{"formula": "Mg2Rh5GeB2", "sg": "P4/mbm, no. 127", "xc": "DFT (r2SCAN)", "C11 [GPa]": 331, "C12 [GPa]": 152, "C13 [GPa]": 123, "C33 [GPa]": 415, "C44 [GPa]": 87.9, "C66 [GPa]": 99.9}
{"formula": "NdOs4B4", "sg": "P42/n", "xc": "DFT (r2SCAN)", "C16 [GPa]": 20.0}
{"formula": "CaBi2PdO6", "sg": "R3, no. 146", "xc": "DFT (r2SCAN)", "C11 [GPa]": 156, "C12 [GPa]": 122, "C13 [GPa]": 62.5, "C33 [GPa]": 114, "C44 [GPa]": 41.6, "C14 [GPa]": -9.7}
{"formula": "Mn3WO6", "sg": "R3, no. 146", "xc": "r²SCAN+U", "C11 [GPa]": 244, "C12 [GPa]": 132, "C13 [GPa]": 91.5, "C33 [GPa]": 197, "C44 [GPa]": 47.3, "C14 [GPa]": 14.7}
{"formula": "Sc5PS5", "sg": "C2/m", "xc": "DFT (r2SCAN)", "C11 [GPa]": 170, "C12 [GPa]": 34.0, "C13 [GPa]": 48.7, "C22 [GPa]": 220, "C23 [GPa]": 34.0, "C33 [GPa]": 179}
{"formula": "La4InSnN", "sg": "Cmcm, no. 63", "xc": "DFT (r2SCAN)", "C11 [GPa]": 109, "C12 [GPa]": 38.2, "C13 [GPa]": 29.4, "C22 [GPa]": 73.0, "C23 [GPa]": 37.3, "C33 [GPa]": 109}
{"formula": "CuAl2Cl8", "sg": "P21/c, no. 14", "xc": "r²SCAN+rVV10", "C11 [GPa]": 14.9, "C12 [GPa]": 9.1, "C13 [GPa]": 4.6, "C22 [GPa]": 21.0, "C23 [GPa]": 7.4, "C33 [GPa]": 28.7}
{"formula": "MgZn3Ga", "sg": "P21/m, no. 11", "xc": "DFT (r2SCAN)", "C46 [GPa]": -23.1}